Relaxed structures from a DFT study of SnO2 (P42/mnm); rutile-type structure, in shear on (110) along [001]

They can include metastable forms, forms that only their symmetry keeps from distorting, and reference structures, such as a clean host or a free molecule. Many lattices were held, and may come from another functional.

The crystal (SnO2), relaxed in r2SCAN with its shear strain held at 1.4% and its other strains free:
{"group": "C2/m", "cell": {"a": 6.736, "b": 6.735, "c": 3.202, "beta": 90.8}, "sites": [["O", "4h", 0, 0.1941, 0.5], ["O", "4i", 0.1941, 0.5, 0.0025], ["Sn", "2a", 0, 0, 0], ["Sn", "2d", 0, 0.5, 0.5]]}

The crystal (SnO2), relaxed in r2SCAN with its shear strain held at 3.5% and its other strains free:
{"group": "C2/m", "cell": {"a": 6.743, "b": 6.738, "c": 3.201, "beta": 92.0}, "sites": [["O", "4h", 0, 0.1941, 0.5], ["O", "4i", 0.1942, 0.5, 0.0061], ["Sn", "2a", 0, 0, 0], ["Sn", "2d", 0, 0.5, 0.5]]}

The crystal (SnO2), relaxed in r2SCAN with its shear strain held at 7% and its other strains free:
{"group": "C2/m", "cell": {"a": 6.766, "b": 6.746, "c": 3.195, "beta": 94.0}, "sites": [["O", "4h", 0, 0.1942, 0.5], ["O", "4i", 0.1946, 0.5, 0.0123], ["Sn", "2a", 0, 0, 0], ["Sn", "2d", 0, 0.5, 0.5]]}

The crystal (SnO2), relaxed in r2SCAN with its shear strain held at 10.5% and its other strains free:
{"group": "C2/m", "cell": {"a": 6.805, "b": 6.76, "c": 3.186, "beta": 95.96}, "sites": [["O", "4h", 0, 0.1943, 0.5], ["O", "4i", 0.1953, 0.5, 0.0188], ["Sn", "2a", 0, 0, 0], ["Sn", "2d", 0, 0.5, 0.5]]}

The crystal (SnO2), relaxed in r2SCAN with its shear strain held at 14% and its other strains free:
{"group": "C2/m", "cell": {"a": 6.858, "b": 6.779, "c": 3.174, "beta": 97.9}, "sites": [["O", "4h", 0, 0.1945, 0.5], ["O", "4i", 0.196, 0.5, 0.0255], ["Sn", "2a", 0, 0, 0], ["Sn", "2d", 0, 0.5, 0.5]]}

The crystal (SnO2), relaxed in r2SCAN with its shear strain held at 17.5% and its other strains free:
{"group": "C2/m", "cell": {"a": 6.93, "b": 6.804, "c": 3.158, "beta": 99.79}, "sites": [["O", "4h", 0, 0.1948, 0.5], ["O", "4i", 0.197, 0.5, 0.033], ["Sn", "2a", 0, 0, 0], ["Sn", "2d", 0, 0.5, 0.5]]}

The crystal (SnO2), relaxed in r2SCAN with its shear strain held at 21% and its other strains free:
{"group": "C2/m", "cell": {"a": 7.014, "b": 6.832, "c": 3.138, "beta": 101.63}, "sites": [["O", "4h", 0, 0.195, 0.5], ["O", "4i", 0.1978, 0.5, 0.0413], ["Sn", "2a", 0, 0, 0], ["Sn", "2d", 0, 0.5, 0.5]]}

The crystal (SnO2), relaxed in r2SCAN with its shear strain held at 24.5% and its other strains free:
{"group": "C2/m", "cell": {"a": 7.117, "b": 6.864, "c": 3.116, "beta": 103.41}, "sites": [["O", "4h", 0, 0.1952, 0.5], ["O", "4i", 0.1983, 0.5, 0.0515], ["Sn", "2a", 0, 0, 0], ["Sn", "2d", 0, 0.5, 0.5]]}

The crystal (SnO2), relaxed in r2SCAN with its shear strain held at 31.5% and its other strains free:
{"group": "C2/m", "cell": {"a": 7.38, "b": 6.939, "c": 3.059, "beta": 106.71}, "sites": [["O", "4h", 0, 0.195, 0.5], ["O", "4i", 0.1967, 0.5, 0.0814], ["Sn", "2a", 0, 0, 0], ["Sn", "2d", 0, 0.5, 0.5]]}

The crystal (SnO2), relaxed in r2SCAN with its shear strain held at 28% and its other strains free:
{"group": "C2/m", "cell": {"a": 7.24, "b": 6.901, "c": 3.088, "beta": 105.1}, "sites": [["O", "4h", 0, 0.1952, 0.5], ["O", "4i", 0.198, 0.5, 0.0647], ["Sn", "2a", 0, 0, 0], ["Sn", "2d", 0, 0.5, 0.5]]}

The crystal (SnO2), relaxed in PBEsol with its shear strain held at 1.4% and its other strains free:
{"group": "C2/m", "cell": {"a": 6.746, "b": 6.745, "c": 3.211, "beta": 90.8}, "sites": [["O", "4h", 0, 0.1937, 0.5], ["O", "4i", 0.1937, 0.5, 0.0025], ["Sn", "2a", 0, 0, 0], ["Sn", "2d", 0, 0.5, 0.5]]}

The crystal (SnO2), relaxed in PBEsol with its shear strain held at 3.5% and its other strains free:
{"group": "C2/m", "cell": {"a": 6.752, "b": 6.748, "c": 3.209, "beta": 92.0}, "sites": [["O", "4h", 0, 0.1938, 0.5], ["O", "4i", 0.1939, 0.5, 0.0063], ["Sn", "2a", 0, 0, 0], ["Sn", "2d", 0, 0.5, 0.5]]}

The crystal (SnO2), relaxed in PBEsol with its shear strain held at 7% and its other strains free:
{"group": "C2/m", "cell": {"a": 6.775, "b": 6.756, "c": 3.204, "beta": 94.0}, "sites": [["O", "4h", 0, 0.1938, 0.5], ["O", "4i", 0.1943, 0.5, 0.0127], ["Sn", "2a", 0, 0, 0], ["Sn", "2d", 0, 0.5, 0.5]]}

The crystal (SnO2), relaxed in PBEsol with its shear strain held at 10.5% and its other strains free:
{"group": "C2/m", "cell": {"a": 6.814, "b": 6.772, "c": 3.194, "beta": 95.96}, "sites": [["O", "4h", 0, 0.194, 0.5], ["O", "4i", 0.1949, 0.5, 0.0193], ["Sn", "2a", 0, 0, 0], ["Sn", "2d", 0, 0.5, 0.5]]}

The crystal (SnO2), relaxed in PBEsol with its shear strain held at 14% and its other strains free:
{"group": "C2/m", "cell": {"a": 6.868, "b": 6.791, "c": 3.181, "beta": 97.9}, "sites": [["O", "4h", 0, 0.1942, 0.5], ["O", "4i", 0.1957, 0.5, 0.0263], ["Sn", "2a", 0, 0, 0], ["Sn", "2d", 0, 0.5, 0.5]]}

The crystal (SnO2), relaxed in PBEsol with its shear strain held at 17.5% and its other strains free:
{"group": "C2/m", "cell": {"a": 6.938, "b": 6.818, "c": 3.165, "beta": 99.79}, "sites": [["O", "4h", 0, 0.1944, 0.5], ["O", "4i", 0.1967, 0.5, 0.0341], ["Sn", "2a", 0, 0, 0], ["Sn", "2d", 0, 0.5, 0.5]]}

The crystal (SnO2), relaxed in PBEsol with its shear strain held at 21% and its other strains free:
{"group": "C2/m", "cell": {"a": 7.023, "b": 6.849, "c": 3.145, "beta": 101.63}, "sites": [["O", "4h", 0, 0.1947, 0.5], ["O", "4i", 0.1976, 0.5, 0.0427], ["Sn", "2a", 0, 0, 0], ["Sn", "2d", 0, 0.5, 0.5]]}

The crystal (SnO2), relaxed in PBEsol with its shear strain held at 24.5% and its other strains free:
{"group": "C2/m", "cell": {"a": 7.124, "b": 6.883, "c": 3.122, "beta": 103.41}, "sites": [["O", "4h", 0, 0.1949, 0.5], ["O", "4i", 0.1984, 0.5, 0.0525], ["Sn", "2a", 0, 0, 0], ["Sn", "2d", 0, 0.5, 0.5]]}

The crystal (SnO2), relaxed in PBEsol with its shear strain held at 31.5% and its other strains free:
{"group": "C2/m", "cell": {"a": 7.384, "b": 6.962, "c": 3.066, "beta": 106.72}, "sites": [["O", "4h", 0, 0.1948, 0.5], ["O", "4i", 0.197, 0.5, 0.0821], ["Sn", "2a", 0, 0, 0], ["Sn", "2d", 0, 0.5, 0.5]]}

The crystal (SnO2), relaxed in PBEsol with its shear strain held at 28% and its other strains free:
{"group": "C2/m", "cell": {"a": 7.246, "b": 6.922, "c": 3.095, "beta": 105.11}, "sites": [["O", "4h", 0, 0.1949, 0.5], ["O", "4i", 0.198, 0.5, 0.0657], ["Sn", "2a", 0, 0, 0], ["Sn", "2d", 0, 0.5, 0.5]]}

The crystal (SnO2), relaxed in RPBE with its shear strain held at 1.4% and its other strains free:
{"group": "C2/m", "cell": {"a": 6.896, "b": 6.896, "c": 3.251, "beta": 90.8}, "sites": [["O", "4h", 0, 0.193, 0.5], ["O", "4i", 0.1931, 0.5, 0.0021], ["Sn", "2a", 0, 0, 0], ["Sn", "2d", 0, 0.5, 0.5]]}

The crystal (SnO2), relaxed in RPBE with its shear strain held at 3.5% and its other strains free:
{"group": "C2/m", "cell": {"a": 6.903, "b": 6.898, "c": 3.249, "beta": 92.0}, "sites": [["O", "4h", 0, 0.1931, 0.5], ["O", "4i", 0.1932, 0.5, 0.0052], ["Sn", "2a", 0, 0, 0], ["Sn", "2d", 0, 0.5, 0.5]]}

The crystal (SnO2), relaxed in RPBE with its shear strain held at 7% and its other strains free:
{"group": "C2/m", "cell": {"a": 6.929, "b": 6.908, "c": 3.245, "beta": 93.99}, "sites": [["O", "4h", 0, 0.1931, 0.5], ["O", "4i", 0.1935, 0.5, 0.0106], ["Sn", "2a", 0, 0, 0], ["Sn", "2d", 0, 0.5, 0.5]]}

The crystal (SnO2), relaxed in RPBE with its shear strain held at 10.5% and its other strains free:
{"group": "C2/m", "cell": {"a": 6.973, "b": 6.925, "c": 3.236, "beta": 95.96}, "sites": [["O", "4h", 0, 0.193, 0.5], ["O", "4i", 0.194, 0.5, 0.0161], ["Sn", "2a", 0, 0, 0], ["Sn", "2d", 0, 0.5, 0.5]]}

The crystal (SnO2), relaxed in RPBE with its shear strain held at 14% and its other strains free:
{"group": "C2/m", "cell": {"a": 7.034, "b": 6.948, "c": 3.224, "beta": 97.89}, "sites": [["O", "4h", 0, 0.193, 0.5], ["O", "4i", 0.1946, 0.5, 0.0223], ["Sn", "2a", 0, 0, 0], ["Sn", "2d", 0, 0.5, 0.5]]}

The crystal (SnO2), relaxed in RPBE with its shear strain held at 17.5% and its other strains free:
{"group": "C2/m", "cell": {"a": 7.111, "b": 6.975, "c": 3.209, "beta": 99.77}, "sites": [["O", "4h", 0, 0.193, 0.5], ["O", "4i", 0.1954, 0.5, 0.029], ["Sn", "2a", 0, 0, 0], ["Sn", "2d", 0, 0.5, 0.5]]}

The crystal (SnO2), relaxed in RPBE with its shear strain held at 21% and its other strains free:
{"group": "C2/m", "cell": {"a": 7.208, "b": 7.008, "c": 3.191, "beta": 101.59}, "sites": [["O", "4h", 0, 0.193, 0.5], ["O", "4i", 0.1958, 0.5, 0.037], ["Sn", "2a", 0, 0, 0], ["Sn", "2d", 0, 0.5, 0.5]]}

The crystal (SnO2), relaxed in RPBE with its shear strain held at 24.5% and its other strains free:
{"group": "C2/m", "cell": {"a": 7.328, "b": 7.049, "c": 3.168, "beta": 103.33}, "sites": [["O", "4h", 0, 0.1927, 0.5], ["O", "4i", 0.1957, 0.5, 0.0469], ["Sn", "2a", 0, 0, 0], ["Sn", "2d", 0, 0.5, 0.5]]}

The crystal (SnO2), relaxed in RPBE with its shear strain held at 31.5% and its other strains free:
{"group": "C2/m", "cell": {"a": 7.644, "b": 7.146, "c": 3.112, "beta": 106.51}, "sites": [["O", "4g", 0, 0.1915, 0], ["O", "4i", 0.1921, 0.5, 0.5768], ["Sn", "2b", 0, 0.5, 0], ["Sn", "2c", 0, 0, 0.5]]}

The crystal (SnO2), relaxed in RPBE with its shear strain held at 29.75% and its other strains free:
{"group": "C2/m", "cell": {"a": 7.551, "b": 7.121, "c": 3.127, "beta": 105.76}, "sites": [["O", "4h", 0, 0.192, 0.5], ["O", "4i", 0.1938, 0.5, 0.0669], ["Sn", "2a", 0, 0, 0], ["Sn", "2d", 0, 0.5, 0.5]]}

The crystal (SnO2), relaxed in RPBE with its shear strain held at 28% and its other strains free:
{"group": "C2/m", "cell": {"a": 7.471, "b": 7.095, "c": 3.142, "beta": 104.98}, "sites": [["O", "4h", 0, 0.1923, 0.5], ["O", "4i", 0.1947, 0.5, 0.0595], ["Sn", "2a", 0, 0, 0], ["Sn", "2d", 0, 0.5, 0.5]]}
